DFT results

HfCl4 (P2/c) by PBE+D3(BJ) → electron effective mass m* 2.63 mₑ
CdMg3O4 (Amm2) by RPBE+D3 → electron effective mass m* 0.33 mₑ
In6Se5S (Cm), sheet, 1L by rev-vdW-DF2 → electron effective mass m* 0.19 mₑ
CdI2-type HfSe2, sheet, 3L by GLLB-SC → electron effective mass m* 0.37 mₑ
BN (P-6m2) by GLLB-SC → electron effective mass m* 0.85 mₑ
Rb2K2SeS4 (Cmm2) by PBE → electron effective mass m* 1.76 mₑ
La2Y2ScAl3O12 (P-4) by PBEsol → electron effective mass m* 0.71 mₑ
Sc2InAl3N6 (P31m) by PBEsol → electron effective mass m* 0.34 mₑ
ordered In0.5GaAl0.5O3 (R3) by TPSS → electron effective mass m* 0.26 mₑ
ordered Mo0.75W0.25O2 (P-6m2) by PBE+D3(BJ) → electron effective mass m* 0.65 mₑ
ordered MgSn0.5Ge0.5O3 (Cm) by mBJ → electron effective mass m* 0.43 mₑ
InGa5Te6 (Cm) by rev-vdW-DF2 → electron effective mass m* 0.13 mₑ
ordered Hg0.4Zn0.6S0.8Se0.2 (R3m) by PBE+D3(BJ) → electron effective mass m* 0.08 mₑ
MnBi2Te4 (R-3m), sheet, 1L by PBE+D3(BJ) → electron effective mass m* 0.71 mₑ
RuSeTe (Pmn2_1) by PBE → electron effective mass m* 0.72 mₑ
BiSeI (Pnma) by r2SCAN → electron effective mass m* 0.33 mₑ
MgZn5O6 (P3m1) by r2SCAN → electron effective mass m* 0.22 mₑ
alpha-SnSe (Pnma), sheet, 1L by LAK (remark: doubtful) → electron effective mass m* 0.14 mₑ
ordered RbBSe2.25S0.75 (P1) by LDA (remark: doubtful) → electron effective mass m* 1.38 mₑ
Bi2SeSI2 (Pmc2_1) by AM05 (remark: doubtful: it relaxed to a cell whose proportions differ from the given one's by over 8%) → electron effective mass m* 0.45 mₑ
α-GeTe (R3m) by PBEsol → electron effective mass m* 0.11 mₑ
CdInAlO4 (R3m) by WC → electron effective mass m* 0.20 mₑ
CdHfAs2O8 (I-4m2) by PBEsol → electron effective mass m* 0.36 mₑ
Ag4Pb2HfSnSe8 (C2) by PBE → electron effective mass m* 0.61 mₑ
ordered In0.5Al0.5ScO3 (R3) by PBE → electron effective mass m* 0.49 mₑ
In5GaSe6 (Cm) by r2SCAN+D3(BJ) → electron effective mass m* 0.12 mₑ
Zn6Se2STe3 (P31m) by LDA → electron effective mass m* 0.10 mₑ
3R-MoS2, sheet, 2L by rSCAN → electron effective mass m* 0.45 mₑ
Hf2TiS6 (C2/m), sheet, 1L by r2SCAN+D3(BJ) → electron effective mass m* 0.56 mₑ
ordered Sn0.5Si0.25Ge0.25O2 (P1) by PBE → electron effective mass m* 0.60 mₑ
MgTiSnO5 (Cmc2_1) by r2SCAN → electron effective mass m* 1.45 mₑ
CuMg2GaS4 (I-42m) by PBE → electron effective mass m* 0.21 mₑ